AuHg2GaS4 (I-42m) by BLYP (remark: without LO-TO splitting) => highest-frequency Γ mode without LO–TO splitting 285 cm-1
ScAg2Ga (P4/mmm) by DFT-r2SCAN => V/N 18.5 Å³/atom
HfTiWSi6 (P2) by DFT-HSE06 => calculated band-gap energy 0.00 eV
Cs2NaInI4 (P2/m), +3% biaxial strain in the (001) plane, other dimensions held by DFT-PBEsol => softest optical mode frequency at q = 0 (negative if unstable) 17.93 cm-1, average high-frequency dielectric constant 3.620, long-wavelength refractive index n∞ averaged over polarisation directions 1.903